## Hg<sub>2</sub>SeTe(11-20) in R3m, No. 160, film thickness 4.5 Å
DFT-PBE results
ionization potential: 5.12 eV

## MgGeN<sub>2</sub>(11-20) in P3m1, No. 156, film thickness 9.6 Å
PBE0@PBE results
ionization potential: 6.09 eV

## Al<sub>2</sub>NP(11-20) in P3m1, No. 156, film thickness 8.7 Å
BLYP results
ionization potential: 4.74 eV

## SnGeO<sub>4</sub>(010) in P2<sub>1</sub>2<sub>1</sub>2, No. 18, film thickness 7.7 Å
HSE06@PBE results
ionization potential: 8.76 eV

## o-HfO<sub>2</sub>(100) in Pca2<sub>1</sub>, No. 29, film thickness 10.4 Å
DFT-PBE results
ionization potential: 7.13 eV

## Ba2OS in R-3m, (11-20) surface, 6.2 Å film
DFT-PBEsol results
ionization potential: 3.61 eV

## ordered AlTe0.25Se0.25S0.5, 2D sheet
LAK results
remark: doubtful
ionization potential: 5.58 eV

## berndtite (SnS<sub>2</sub>) in P-3m1, No. 164, two-dimensional structure, 1 layer thick
r2SCAN+D3(BJ) results
ionization potential: 7.07 eV
observed: SnS2 (P-3m1): ionisation energy = 6.44 eV (single crystal, 300 K, slight surface contamination, possible band bending, XPS)

## Cd<sub>2</sub>SSe(11-20) in R3m, No. 160, film thickness 8.6 Å
DFT-PBE results
ionization potential: 5.86 eV

## Nb<sub>2</sub>LiNaBr<sub>12</sub> in Pc, No. 7, two-dimensional structure, 2-layer stack
PBE+D3(BJ) results
remark: doubtful
ionization potential: 6.60 eV

## B2NP in P3m1, (11-20) surface, 7.2 Å film
DFT-HSE06 results
ionization potential: 5.34 eV

## Ga<sub>2</sub>Cs<sub>2</sub>Br<sub>3</sub>Cl<sub>3</sub>(110) in Fmm2, No. 42, film thickness 11.3 Å
DFT-PBEsol results
ionization potential: 5.52 eV

## hawleyite (CdS), (110)-oriented surface, film thickness 8.2 Å
DFT-PBEsol results
ionization potential: 5.99 eV
observed: CdS (phase not stated): ionisation energy = 6.7 eV (single crystal, (110) face, 1x1 surface)

## B4 MgS(10-10), film thickness 10.5 Å
HSE06@PBE results
ionization potential: 7.09 eV

## In<sub>3</sub>P<sub>2</sub>As(11-20) in P3m1, No. 156, film thickness 8.3 Å
DFT-r2SCAN results
ionization potential: 5.35 eV

## 1T-HfS2 in P-3m1, sheet, 2 layers
PBE+D3(BJ) results
ionization potential: 6.31 eV

## beta-NaFeO2-type MgSiN<sub>2</sub>(010), film thickness 6.5 Å
DFT-PBEsol results
ionization potential: 5.46 eV

## InP, (110)-cut slab, ~8 Å thick, outermost P replaced by Sb
DFT-r2SCAN results
ionization potential: 4.57 eV

## 2H-SiC in P63mc, (10-10) surface, 5.3 Å film, hydrogen-capped
DFT-PBE results
ionization potential: 5.07 eV

## α-GaAgO<sub>2</sub>(11-20), film thickness 4.5 Å
DFT-r2SCAN results
ionization potential: 5.43 eV

## 2H-WTe<sub>2</sub> in P6<sub>3</sub>/mmc, No. 194, two-dimensional structure, 2-layer stack
HSE06@PBE results
ionization potential: 4.70 eV

## Al<sub>4</sub>SiO<sub>8</sub>(001) in C2/m, No. 12, film thickness 7.4 Å
DFT-PBEsol results
ionization potential: 6.59 eV

## InScN<sub>2</sub>, (110)-cut slab, film thickness ~9 Å, {100}-oriented with respect to the parent cubic axes, Al in place of the outermost Sc
DFT-PBE results
ionization potential: 4.25 eV

## CuTe2Br, sheet
DFT-PBE results
ionization potential: 5.13 eV